First-principles data

| crystal | case | functional | remark | result |
|---|---|---|---|---|
| amorphous InGaZnO4 with a low mass density of 5.53 g cm⁻³ | Ga atom (bonded to 5 O; 2.65 Å from the defect) at interstitial H (charge -1; as a hydroxyl; nearest metals In at 2.5 Å, Ga at 2.6 Å, In at 2.8 Å, In at 2.8 Å and Zn at 2.9 Å) | HSE06 on r2SCAN geometries | such values missed their lab check; a learned potential made the glass; it may ionize in a larger cell; metals trap two of the electrons, and in HSE06 such forms are almost never as stable as charge +1; the sign means little, as η is near 1 | C_Q(⁷¹Ga) 13.2 MHz |
| Ga2O3 (amorphous) | Ga atom (bonded to 4 O; 3.81 Å from the defect) at an O vacancy (charge +2; the missing O was bonded to 3 Ga; nearest metals Ga at 1.9 Å, Ga at 2.0 Å, Ga at 2.1 Å, Ga at 2.7 Å and Ga at 2.9 Å) | r²SCAN | such values missed their lab check; a learned potential made the glass | C_Q(⁷¹Ga) 17.9 MHz; asymmetry parameter η of the electric field gradient tensor 0.79 |
| In-Ga-Zn oxide (amorphous, 1:3:2 metal atomic ratio) | Ga atom (bonded to 6 O; to 4 O without the defect; 3.80 Å from the defect) at interstitial H (charge -1; as H on metal; nearest metals In at 1.7 Å, Zn at 1.9 Å, Ga at 2.3 Å, Ga at 2.9 Å and In at 3.3 Å) | LAK on r2SCAN geometries | such values missed their lab check; a learned potential made the glass; usually not the lowest form at this charge | C_Q(⁷¹Ga) 26.5 MHz |